DFT results

* clean Mo(110) versus NH2-terminated AlN(0001) with one quarter of the top Al atoms carrying NH3 instead, initial uptake of MoCl5 after the inhibitor butanal (100 Pa; a full layer wherever it stays), precursor at 10 Pa: transition-state theory on rev-vdW-DF2//r2SCAN+rVV10 (no better than guessing on published processes) (remark: this method missed its lab check on sticking probabilities; first steps on ideal surfaces, not a film's selectivity; this approach missed its lab check on selectivity; uptake on AlN is rough; uptake on Mo(110) is rough) base-10 logarithm of the uptake rate on Mo(110) relative to AlN at 250 °C -1.9